YCrTeO6 in P-31c was studied in r2SCAN, where its theoretical density equals 5.49 g/cm³, its ΔE vs. competing phases equals -15 meV/atom and its cohesive energy (E_coh) equals 5.34 eV per atom.
PrNiSb in F-43m was studied in r2SCAN+rVV10, where its theoretical density equals 7.75 g/cm³ and its ΔE vs. competing phases equals 53 meV/atom.
Within r2SCAN+rVV10, SbAsTe3 in P31c is found to have a theoretical density of 6.06 g/cm³, a ΔE vs. competing phases of 31 meV/atom and a cohesive energy (E_coh) of 2.71 eV per atom.
Within r2SCAN, Zr2GeO6 in P2/c is found to have a theoretical density of 6.01 g/cm³, a ΔE vs. competing phases of 23 meV/atom and a cohesive energy (E_coh) of 6.68 eV per atom.
Within r2SCAN, Li3Sr3MgGa5Al8N16 in P1 is found to have a theoretical density of 4.26 g/cm³, a ΔE vs. competing phases of 87 meV/atom and a cohesive energy (E_coh) of 4.71 eV per atom.
Within PBEsol, La3SnN in Pm-3m is found to have a theoretical density of 7.12 g/cm³, a ΔE vs. competing phases of -54 meV/atom and a DOS at E_F of 0.63 per eV per atom.
Within r2SCAN+D4, TaMoSbTe3 in Pmn21 is found to have a theoretical density of 8.46 g/cm³ and a DOS at E_F of 0.508 per eV per atom.
gamma-Ca2SiO4 was studied in r2SCAN, where its theoretical density equals 2.98 g/cm³, its ΔE vs. competing phases equals -24 meV/atom and its cohesive energy (E_coh) equals 6.21 eV per atom. Experiment gives Ca2SiO4 (Pnma) a density of 2.96 g/cm³ (γ, powder, X-ray diffraction).
Within r2SCAN+U, Fe8TiO14 in R3 is found to have a theoretical density of 5.04 g/cm³ and a ΔE vs. competing phases of 23 meV/atom.
YFe3Co2 in P6/mmm was studied in r2SCAN, where its theoretical density equals 7.14 g/cm³, its ΔE vs. competing phases equals 70 meV/atom, its cohesive energy (E_coh) equals 4.68 eV per atom and its DOS at E_F equals 0.57 per eV per atom.
AlVO4 in P-1 was studied in r2SCAN, where its theoretical density equals 3.33 g/cm³, its ΔE vs. competing phases equals -35 meV/atom and its cohesive energy (E_coh) equals 6.13 eV per atom.
Within r2SCAN, Ti5Ag4 in I4/mmm is found to have a theoretical density of 7.22 g/cm³, a ΔE vs. competing phases of 21 meV/atom, a cohesive energy (E_coh) of 3.91 eV per atom and a DOS at E_F of 0.55 per eV per atom.
Hg6InAs3Se12 in R3m was studied in r2SCAN+rVV10, where its theoretical density equals 5.96 g/cm³ and its cohesive energy (E_coh) equals 2.39 eV per atom.
La3SnC in Pnma was studied in r2SCAN, where its theoretical density equals 6.42 g/cm³, its ΔE vs. competing phases equals 66 meV/atom, its cohesive energy (E_coh) equals 5.08 eV per atom and its DOS at E_F equals 0.59 per eV per atom.
Within r2SCAN+rVV10, MoRuBi4 in P21212 is found to have a theoretical density of 11.41 g/cm³, a cohesive energy (E_coh) of 3.57 eV per atom and a DOS at E_F of 0.043 per eV per atom.
La2AcNi6B6C3 in Fmmm was studied in r2SCAN, where its theoretical density equals 7.45 g/cm³, its ΔE vs. competing phases equals 32 meV/atom, its cohesive energy (E_coh) equals 5.95 eV per atom and its DOS at E_F equals 0.35 per eV per atom.
Within r2SCAN+rVV10, GaSe in C2/c is found to have a theoretical density of 4.86 g/cm³, a ΔE vs. competing phases of 233 meV/atom and a cohesive energy (E_coh) of 3.31 eV per atom. When GaSe (hexagonal) is measured, the density is 5.03 g/cm³ (300 K).
NaPtRhO4 in Pnma was studied in r2SCAN, where its theoretical density equals 8.50 g/cm³ and its cohesive energy (E_coh) equals 4.43 eV per atom.
Ta32GaSe7 in P4mm was studied in r2SCAN+rVV10, where its theoretical density equals 14.61 g/cm³, its ΔE vs. competing phases equals 33 meV/atom, its cohesive energy (E_coh) equals 7.50 eV per atom and its DOS at E_F equals 0.66 per eV per atom.
cinnabar-type HgSe was studied in r2SCAN+rVV10, where its theoretical density equals 8.89 g/cm³ and its cohesive energy (E_coh) equals 1.98 eV per atom. When HgSe (F-43m) is measured, the cohesive energy is 80 kcal/mol, or 1.73 eV per atom. When HgSe (zinc blende, F-43m) is measured, the density is 8.11 g/cm³.
Ni2TiO4 in Fd-3m was studied in r2SCAN+U+rVV10, where its theoretical density equals 5.27 g/cm³ and its ΔE vs. competing phases equals 11 meV/atom.
Sc3WRu4 in R-3m was studied in r2SCAN, where its theoretical density equals 9.47 g/cm³, its ΔE vs. competing phases equals -22 meV/atom, its cohesive energy (E_coh) equals 6.20 eV per atom and its DOS at E_F equals 0.28 per eV per atom.
Within r2SCAN+rVV10, ordered Na0.5Li0.5CdAlF6 in P312 is found to have a theoretical density of 4.19 g/cm³ and a cohesive energy (E_coh) of 4.56 eV per atom.
Ta3AuC2 in P-3m1 was studied in r2SCAN, where its theoretical density equals 15.54 g/cm³, its ΔE vs. competing phases equals 8 meV/atom, its cohesive energy (E_coh) equals 7.67 eV per atom and its DOS at E_F equals 0.24 per eV per atom.
L12 HfAl3 in Pm-3m was studied in PBEsol, where its theoretical density equals 6.47 g/cm³, its ΔE vs. competing phases equals 28 meV/atom and its DOS at E_F equals 0.42 per eV per atom. In experiments on HfAl3 (I4/mmm), the density is 6.31 g/cm³ (X-ray).
Within r2SCAN, ZrTaC in C2/m is found to have a theoretical density of 10.23 g/cm³, a ΔE vs. competing phases of 69 meV/atom, a cohesive energy (E_coh) of 7.74 eV per atom and a DOS at E_F of 0.58 per eV per atom.
Within r2SCAN+rVV10, K2Sr3O4 in R-3m is found to have a theoretical density of 4.03 g/cm³, a ΔE vs. competing phases of 67 meV/atom and a cohesive energy (E_coh) of 4.49 eV per atom.
Within r2SCAN+rVV10, CsTa8Si8N20 in P-6m2 is found to have a theoretical density of 7.43 g/cm³, a ΔE vs. competing phases of 32 meV/atom, a cohesive energy (E_coh) of 6.78 eV per atom and a DOS at E_F of 0.18 per eV per atom.
Within r2SCAN, Zr3N4 in C2/m is found to have a theoretical density of 5.75 g/cm³, a ΔE vs. competing phases of 13 meV/atom and a cohesive energy (E_coh) of 6.97 eV per atom. Measurements on Zr3N4 (phase not stated) find a density of 5.9 g/cm³.
ordered In0.5Ga0.5Te in C2/c was studied in r2SCAN+rVV10, where its theoretical density equals 5.52 g/cm³, its ΔE vs. competing phases equals 18 meV/atom and its cohesive energy (E_coh) equals 3.08 eV per atom.
zinc-blende Ge0.5Si0.5 was studied in r2SCAN+rVV10, where its theoretical density equals 3.95 g/cm³ and its cohesive energy (E_coh) equals 4.43 eV per atom.
Within r2SCAN+rVV10, SrMgS2 in R-3m is found to have a theoretical density of 3.31 g/cm³, a ΔE vs. competing phases of 75 meV/atom and a cohesive energy (E_coh) of 4.50 eV per atom.